First-principles data

CaRh [Cmcm] was studied in r²SCAN, where its modulus of rigidity (G) equals 25 GPa and its tensile modulus equals 68 GPa.